When ordered Cd0.5Zn0.5S (space group P-4m2) is calculated with MACE-MPA-0+D3(BJ) (machine-learned potential), the structural energy difference relative to the R3m form is -16.07 meV per atom.

When GeO8Si2Sn (space group Imm2) (5 GPa) is calculated with DFT-PBEsol, the a is 6.129 Å, the lattice constant b is 6.264 Å, the unit-cell edge length c is 5.742 Å, the theoretical density is 5.656 g/cc, the mean nearest-neighbor separation is 1.803 Å and the minimum distance from O to its nearest neighbors is 1.755 Å.

We ran DFT-PBE on zirconium diphosphide (space group P6/mmm) and found that its theoretical bandgap is 0.0 eV.

We ran DFT-HSE06 on ordered Si0.5Sn0.5 (space group Fmmm) (-1.2% (010) biaxial strain) and found that its theoretical bandgap is 0.0 eV.